DFT results

non-crystalline InGaZnO$_4$ formed by cooling at 270 kelvin per picosecond, O atom (bonded to 2 In and 1 Ga; 3.90 Å from the defect) at interstitial H (charge -1; as a hydroxyl; nearest metals Zn at 2.2 Å, Zn at 2.3 Å, In at 2.5 Å, In at 2.6 Å and In at 2.7 Å) by DFT-r2SCAN (remark: not checked against measurements; a learned potential made the glass; metals trap two of the electrons, and in HSE06 such forms are almost never as stable as charge +1; includes a lasting rearrangement of the glass; without the cell's charged background, about 0.2 eV higher per unit of positive charge; with the core hole its sign may differ) -> O 1s XPS binding energy shift (initial-state approximation) referenced to the mean of all O sites in the defect-free film 0.07 eV, initial-state O 1s core-level binding energy shift relative to the same atom in the defect-free structure -0.38 eV